DFT results

With r²SCAN linear response, we obtain for MnLiP [Pnma] (transition: Néel) a molecular-field Néel point from a linear-response calculation of 975 K. With PBE linear response, mean field, we obtain for Li2ReO3 [C2/m] (transition: Néel) a molecular-field Néel point from a linear-response calculation of 581 K. With PBE+U linear response, mean field, we obtain for KMnCrTe2 [P42/mmc] (transition: Néel) a molecular-field Néel point from a linear-response calculation of 872 K. With r²SCAN linear response, mean field, we obtain for Mn4KAsS3 [Amm2] (transition: Néel) a molecular-field Néel point from a linear-response calculation of 1449 K.